transition-state theory on optB88-vdW//r2SCAN+rVV10 predicts that the reaction Hf(NMe2)4 → C8H23HfN4* + H* (by C-H scission; Hf(NMe2)4 = tetrakis(dimethylamido)hafnium) at a full inhibitor layer of (dimethylamino)trimethylsilane (bound by SiMe3(NMe2) → SiC5H14N* + ½ H2; 2.2 per nm²), less one molecule per cell, on Ru (101̄0), bare (0.92 nm² cell, gas at 10 Pa) (remark: not checked against measurements; crowded by its periodic images; its electronic state is in doubt; r2SCAN+rVV10's magnetism here may be an artefact; with estimated vibrations) has a kB T² d ln k/dT for the reaction from the adsorbed state at 250 °C of 0.43 eV and a log10[k(250 °C)/s⁻¹] for the adsorbed precursor state reacting of 4.2. transition-state theory on optB88-vdW//r2SCAN+rVV10 predicts that the reaction C4H11O3Si* + H2 → Si(nBu)(OH)3 + H* at a full inhibitor layer of butyltrihydroxysilane (bound by Si(nBu)(OH)3 → SiC4H11O3* + ½ H2; 5.6 per nm²) on bare TiN(100) (1.78 nm² cell, gas at 10 Pa) (remark: r2SCAN+rVV10 missed its lab check on layers' densities and losses; a higher saddle may lie on the way) has a kB T² d ln k/dT for the reaction from the adsorbed state at 250 °C of 2.97 eV, a log10[k(250 °C)/s⁻¹] for the adsorbed precursor state reacting of -18.8, a log10(k_rev/s⁻¹) at 250 °C of 10.1 and a log10 of the reactive uptake coefficient at 250 °C of -30.6. transition-state theory on ωB97M-V//r2SCAN+rVV10 predicts that the reaction C4H7O2* + H2O → nPrCOOH + OH* at a full inhibitor layer of butanoic acid (bound by nPrCOOH + OH* → C4H7O2* + H2O; 3.4 per nm²) on a-SiO₂ slab with 4.1 surface OH per nm² (1.45 nm² cell, gas at 10 Pa) (remark: r2SCAN+rVV10 missed its lab check on layers' densities and losses; a higher saddle may lie on the way; one patch of a glass that a learned potential made; the slab has a lower form) has a kB T² d ln k/dT for the reaction from the adsorbed state at 250 °C of 0.94 eV, a log10[k(250 °C)/s⁻¹] for the adsorbed precursor state reacting of 3.0, a log10(k_rev/s⁻¹) at 250 °C of 2.2 and a log10 of the reactive uptake coefficient at 250 °C of -9.2. transition-state theory on r2SCAN+rVV10 predicts that the reaction O-H* + GaMe3 → O-GaMe2* + CH4 (GaMe3 = trimethylgallium) at a full inhibitor layer of (dimethylamino)trimethylsilane (bound by SiMe3(NMe2) + H* → SiC3H9* + C2H7N; 2.5 per nm²) on amorphous HfO2 with 6.7 OH per nm² (1.19 nm² cell, gas at 10 Pa) (remark: not checked against measurements; one patch of a glass that a learned potential made; with estimated vibrations) has a kB T² d ln k/dT for the reaction from the adsorbed state at 250 °C of 0.59 eV, a log10 of the first-order pre-exponential factor for reaction of the adsorbed species in s⁻¹ at 250 °C of 13.1, a log10[k(250 °C)/s⁻¹] for the adsorbed precursor state reacting of 7.5, a log10(k_rev/s⁻¹) at 250 °C of -4.0 and a log10 of the reactive uptake coefficient at 250 °C of -5.7.